Computed values

At the DD-RSH-CAM level, Rh at the Ga position in luzonite Ga<sub>3</sub>AlAs<sub>4</sub> (space group P-43m, no. 215) (atomically ordered alloy) shows a shortest Rh–As bond length, q = +2 of 2.36 Å, a Δr(Rh) from the lattice site, q = +2 of 0.02 Å, a shortest Rh–As bond length, q = +1 of 2.37 Å, a Δr(Rh) from the lattice site, q = +1 of 0.10 Å, a shortest Rh–As bond length, q = 0 of 2.41 Å and a Δr(Rh) from the lattice site, q = 0 of 0.01 Å.